Computed values

| Compound | Case | Method | Remark | Result |
|---|---|---|---|---|
| a free-standing (110) film of 4 cation layers cut from rutile (P42/mnm) GeO2 | 2×1 cell, with 2 NH3 taken up on each face per 36 Å² cell | r2SCAN+rVV10 | not checked against measurements | mean nearest-neighbor cation–anion distance in cation layer 1 from the surface (two-face average) 1.898 Å; mean nearest-neighbor cation–anion distance in cation layer 2 from the surface (two-face average) 1.887 Å |
| P-3m1 hexagonal La₂O₃ (0001) film, free-standing, 8 cation layers | Miller indices referred to a 3.9 × 3.9 × 6.1 Å cell, clean surface | r2SCAN+rVV10 | not checked against measurements | mean nearest-neighbor cation–anion distance in cation layer 1 from the surface (two-face average) 2.438 Å; mean nearest-neighbor cation–anion distance in cation layer 2 from the surface (two-face average) 2.451 Å; mean nearest-neighbor cation–anion distance in cation layer 3 from the surface (two-face average) 2.450 Å; mean nearest-neighbor cation–anion distance in cation layer 4 from the surface (two-face average) 2.450 Å |
| isolated slab with 8 metal-atom layers built from bulk P21/c Hf₀.₅Zr₀.₅O₂ in the (011) orientation | alternately stacked Hf and Zr planes, 1 × (3 O removed, 2 N put in their place) per side per 38 Å² cell | r2SCAN+rVV10 | not checked against measurements | ⟨d_bond⟩ in cation layer 1 from the higher-E_vac face 2.058 Å; ⟨d_bond⟩ in cation layer 2 from the higher-E_vac face 2.141 Å; ⟨d_bond⟩ in cation layer 3 from the higher-E_vac face 2.148 Å; ⟨d_bond⟩ in cation layer 4 from the higher-E_vac face 2.131 Å; ⟨d_bond⟩ in cation layer 5 from the higher-E_vac face 2.131 Å; ⟨d_bond⟩ in cation layer 6 from the higher-E_vac face 2.146 Å |
| freestanding (001)-oriented tetragonal ZrO₂ (P42/nmc) thin film with a thickness of 6 cation layers | Miller indices referred to a 3.6 × 3.6 × 5.2 Å cell, 1 NH₃ adsorbed per 26 Å² surface cell on each side | r2SCAN+rVV10 | not checked against measurements; the film left that phase as it relaxed, and what it became depends on the search | mean nearest-neighbor cation–anion distance in cation layer 1 from the surface (two-face average) 2.081 Å; mean nearest-neighbor cation–anion distance in cation layer 2 from the surface (two-face average) 2.117 Å; mean nearest-neighbor cation–anion distance in cation layer 3 from the surface (two-face average) 2.123 Å |
| free-standing wurtzite (P6_3mc) AlN(0001) slab with 6 cation layers | adsorption of NH₂⁻ at the positive polar face and H⁺ at the opposite face, each at an areal density of 1 per 33 Å², 2×2 cell | r2SCAN+rVV10 | not checked against measurements; without spin, though a triplet is lower in r2SCAN+rVV10; it may have no barrier to the lower form; only metastable | mean cation–anion bond length in cation layer 1 (numbered from the positively polarized face) 1.887 Å; mean cation–anion bond length in cation layer 2 (numbered from the positively polarized face) 1.871 Å; mean cation–anion bond length in cation layer 3 (numbered from the positively polarized face) 1.869 Å; mean cation–anion bond length in cation layer 4 (numbered from the positively polarized face) 1.872 Å; mean cation–anion bond length in cation layer 5 (numbered from the positively polarized face) 1.868 Å; mean cation–anion bond length in cation layer 6 (numbered from the positively polarized face) 1.851 Å |
| free-standing fluorite-type CeO₂ (Fm-3m) nanosheet with (100) faces and 6 cation layers | 1 O removed per 29 Å² of each surface, with 2 Cl added in place of each | r2SCAN+rVV10 | not checked against measurements | mean nearest-neighbor cation–anion distance in cation layer 1 from the surface (two-face average) 2.369 Å; mean nearest-neighbor cation–anion distance in cation layer 2 from the surface (two-face average) 2.347 Å; mean nearest-neighbor cation–anion distance in cation layer 3 from the surface (two-face average) 2.349 Å |
| a free-standing (-201) film of 6 cation layers cut from θ (C2/m) Al2O3 | indexed on a 11.8 × 2.9 × 5.6 Å cell, 2×1 cell, with 2 HF taken up on each face per 41 Å² cell | r2SCAN+rVV10 | not checked against measurements | mean nearest-neighbor cation–anion distance in cation layer 1 from the surface (two-face average) 1.879 Å; mean nearest-neighbor cation–anion distance in cation layer 2 from the surface (two-face average) 1.839 Å; mean nearest-neighbor cation–anion distance in cation layer 3 from the surface (two-face average) 1.852 Å |